First-principles data

RuCuAl in F-43m, No. 216 | PET-OMat-S (machine-learned potential) | bulk modulus B 149 GPa
Co2NiSi3, (11-20) film, about 8 Å thick ({110} on the underlying cubic axes), with Ir for the outermost Co | HSE03+SOC | DOS near EF (about ±0.2 eV) 0.320 states/eV per atom
(10-10)-oriented ZrCoC surface in P-62m, No. 189, 5.1 Å thick film | PBEsol (remark: doubtful) | spin polarisation near the Fermi level 6.82 %
NbRu2Cu in P4/mmm, Fe substituting for Ru, 1 in 16 | PBEsol | energy of substitution 0.08 eV
MgIrZn, (110) slab, film thickness ~9 Å | PBEsol | vacuum work function 4.45 eV
ErSeI in Pmmn, No. 59, freestanding sheet, 1L | rVV10 (remark: not the ground state) | magnetization M 0.99 μ_B/atom
fcc metallic rhodium, Ni_Rh, 1-in-27 replacement | PBEsol | energy of substitution 0.28 eV
TaCr5 in Cmmm, No. 65 | HSE12s | calculated bandgap 0.00 eV
(001)-oriented Ca2MnN3 surface in P-1, No. 2, 5.8 Å thick film | PBEsol | magnetization M 0.17 μ_B/atom
(101)-oriented Fe2IrAl3 surface in P4/mmm, No. 123, 11.0 Å thick film | r2SCAN (remark: doubtful: it includes the strain energy of another functional's geometry) | surface energy σ 2.06 J m-2
SnTiO3 in P-1, No. 2, Ga_Sn, 1-in-6 replacement | LDA | net spin magnetisation per cell 1 μ_B | maximum spin magnetic moment on a single atom 0.674 μ_B
RhCu2Al3 in P-3m1, (11-20) surface, 4.2 Å film | HISS | calculated bandgap 0.00 eV
(11-20)-oriented ordered W0.25Mo0.75Ru surface in P-6m2, No. 187, 6.9 Å thick film | r2SCAN | mean nearest-neighbour distance 2.587 Å | z_max − z_min of the slab's atomic positions 5.302 Å | shortest interatomic distance d_min 2.542 Å
Ti5WRu6 in Immm, No. 71 | PET-OMat-S (machine-learned potential) | G_VRH 98.93 GPa | VRH Young's modulus 257.8 GPa | Poisson's ratio (Voigt–Reuss–Hill average) 0.303 | polycrystalline longitudinal sound velocity 6.006 km/s | transverse elastic wave velocity in the polycrystal 3.194 km/s | Debye temperature from elastic constants 433.8 K
(010)-oriented Sc5As4Se surface in Immm, No. 71, 8.1 Å thick film | PBEsol | vacuum work function 3.83 eV
Nb3WMo2, (010) film, about 8 Å thick ({100} on the underlying tetragonal axes), with Cu for the outermost Mo | PBEsol | vacuum work function 3.84 eV